Simulation summary

With r2SCAN+U, we obtain for Ba2CaCu2ZnO6 in P4/mmm, no. 123 a Ba 5p PDOS per atom integrated over occupied states of 5.9, a DOS-weighted average of E − E_VBM over occupied Ba 5p states of -11.69 eV, a Cu 3d PDOS per atom integrated over occupied states of 9.2, a DOS-weighted average of E − E_VBM over occupied Cu 3d states of -4.00 eV, a Zn 3d PDOS per atom integrated over occupied states of 9.8 and a DOS-weighted average of E − E_VBM over occupied Zn 3d states of -7.42 eV.
Calculations on Li15Ta16O48 in R3, no. 146 with r2SCAN yield a total magnetic moment per atom of 0.01 μB/atom.
Calculations on YPd2Ga3 in Cmcm, no. 63 with r2SCAN yield an ε″ (interband, 0.5 eV) of 57, an ε″ (interband, 0.75 eV) of 44, an ε″ (interband, 1 eV) of 32, an ε″ (interband, 1.25 eV) of 27, an ε″ (interband, 1.5 eV) of 22 and an ε″ (interband, 2 eV) of 16.
With r2SCAN+U, we obtain for Ce6IrBr10 in P-1, no. 2 an average Bader volume of Ce of 23.2 Å^3, an average Bader volume of Ir of 37.6 Å^3 and an average Bader volume of Br of 41.8 Å^3.
With r2SCAN, we obtain for BaIr2GaGe in P4/nmm a formation enthalpy of -0.59 eV/atom.
Calculations on Rb2Ag2TiSe4 in C222, no. 21 with r2SCAN+rVV10 yield a Se 4p PDOS per atom integrated over occupied states of 4.9 and a DOS-weighted average of E − E_VBM over occupied Se 4p states of -2.40 eV.
With r2SCAN, we obtain for Ta2CoRhSn2 in Pm a m_n* at 5° to the bc-plane normal of 1.1 m₀, a b-axis electron effective mass of 1.4 m₀ and an electron effective mass in a direction tilted 5 degrees from the c axis of 2.6 m₀.
Calculations on SrPd3Rh4O12 in Im-3, no. 204 with r2SCAN yield a C11 of 343 GPa, a C12 of 175 GPa and a C44 of 79.7 GPa.
Calculations on KMgAlSb2 in C2/m, no. 12 with r2SCAN+rVV10 yield an energy spacing of the two uppermost valence bands of 0.00 eV.
With r2SCAN, we obtain for Ca3Ni4B4N3 in I4/mmm, no. 139 an EFG V_zz (Ni) of 2.84 ×10²¹ V/m², an EFG asymmetry parameter η at the Ni site of 0.08, a size of the Ni NMR quadrupolar coupling C_Q of 11.1 MHz and a highest Ni NQR frequency of 5.58 MHz.
Calculations on Pd5GeSi in P4/mmm, no. 123 with r2SCAN yield a DOS at E_F of 0.15 per eV per atom.
Calculations on Hf2FeRh in P4/mmm, no. 123 with r2SCAN yield an intensity reflection coefficient at 450 nm of 46 %, an intensity reflection coefficient at 550 nm of 51 %, an intensity reflection coefficient at 633 nm of 54 % and an intensity reflection coefficient at 650 nm of 54 %.
Calculations on Ba3CrTa2O9 in C2/m, no. 12 with r2SCAN+U shifted to the HSE06 gap yield a refractive index at 589 nm in a direction 40° from the a axis of 2.15, a refractive index at 589 nm at 51° to the c axis of 2.18 and a refractive index for 589 nm light polarised at an angle of 29° to the b-axis of 2.19.
With r2SCAN, we obtain for YAl3O6 in C2/c an Y 4d PDOS per atom integrated over occupied states of 1.1, a DOS-weighted average of E − E_VBM over occupied Y 4d states of -2.76 eV, an Al 3p PDOS per atom integrated over occupied states of 0.7, a DOS-weighted average of E − E_VBM over occupied Al 3p states of -3.55 eV, an O 2p PDOS per atom integrated over occupied states of 5.1 and a DOS-weighted average of E − E_VBM over occupied O 2p states of -2.40 eV.
Calculations on Hf2Ni3Ag in P4mm, no. 99 with r2SCAN yield an ε_1 at 633 nm of 9.5 and an ε_2 at 633 nm of 13.
Calculations on Y8P4Se3S in R-3m with r2SCAN yield a CIE L* of 45, a CIE a* of -8, a b* (CIELAB color) of -19 and a CIE 1976 a,b chroma of 21.
Calculations on Ti2IrAu in P4/mmm, no. 123 with r2SCAN yield an ε″ (interband, 3 eV) of 17 and an ε″ (interband, 5 eV) of 13.
With HSE06, we obtain for columbite-type cadmium metavanadate a computed bandgap of 3.70 eV.
With r2SCAN, we obtain for Ca2PdSi3 in P6/mmm, no. 191 a bulk modulus B of 76 GPa.
With r2SCAN+rVV10, we obtain for RbCaSbS4 in P2_1/m, no. 11 an average Bader volume of Rb of 28.4 Å^3, an average Bader volume of Ca of 14.2 Å^3, an average Bader volume of Sb of 17.7 Å^3 and an average Bader volume of S of 34.5 Å^3.
Calculations on K4BeO3 in P-1 with r2SCAN yield a m_h* at 7° from [1−10] of 7.8 m₀ and a m_h* at 11° from [01−1] of 34 m₀.
Calculations on SrLa3Ni in Pm-3m with r2SCAN yield a La 5d PDOS per atom integrated over occupied states of 2.3, a normalized first moment of the occupied La 5d projected density of states about E_F of -1.23 eV, a La 4f PDOS per atom integrated over occupied states of 0.1, a normalized first moment of the occupied La 4f projected density of states about E_F of -1.27 eV, a Ni 3d PDOS per atom integrated over occupied states of 8.8 and a normalized first moment of the occupied Ni 3d projected density of states about E_F of -2.38 eV.
With r2SCAN, we obtain for IrSe2 (iridium diselenide) in Pnma, no. 62 a ρλ figure of merit along the worst transport axis of 184 ×10⁻¹⁶ Ω m².
Calculations on La5Si2As2 in Cmce with r2SCAN+rVV10 yield a saturation magnetic polarisation J_s of 0.053 T and a spin polarization ratio at the Fermi level of -4 %.